* V2Si2O7 (space group No. 12), Ga substituting for Si (Ga_Si), 1/6 substitution: r2SCAN+D3(BJ) total spin magnetic moment of the cell 11 Bohr magnetons, largest on-site spin moment 1.551 Bohr magnetons
* orthorhombic LaGaO3 (space group Pnma), Ba substituting for La, 1 in 8: RS-DDH total spin magnetic moment of the cell 1 Bohr magnetons
* BaBS3 (space group No. 1), neutral vacant B site (VB) (site 2 of 2), 30-atom supercell: r2SCAN total spin magnetic moment of the cell 1 Bohr magnetons, largest on-site spin moment 0.695 Bohr magnetons
* Rb4Au2SbBi (space group Amm2), Mn substituting for Au, 1 in 8: PBEsol total spin magnetic moment of the cell 4 Bohr magnetons, largest on-site spin moment 3.854 Bohr magnetons